crystal	space group	method	remark	energy of mixing from SrCuAs and SrCuSb in the P4/nmm structure [meV/atom]
Sr4Cu4SbAs3	I4mm	hybrid DFT (HSE06)	doubtful: it includes the strain energy of another functional's geometry	12.86